r2SCAN+rVV10 gives trigonal ZrS2 (P-3m1) (1T phase, slip plane (0001), shear direction [1-100], remaining stresses relaxed to zero) (remark: the indices depend on the axes' setting, which may be turned 180° about c from the usual one) an E_strain at shear strain γ = 1.4% of 0.1 meV/atom, an E_strain at shear strain γ = 3.5% of 0.8 meV/atom, an E_strain at shear strain γ = 7% of 2.6 meV/atom, an E_strain at shear strain γ = 8.8% of 3.7 meV/atom, an E_strain at shear strain γ = 10.5% of 4.8 meV/atom and an E_strain at shear strain γ = 14% of 6.7 meV/atom.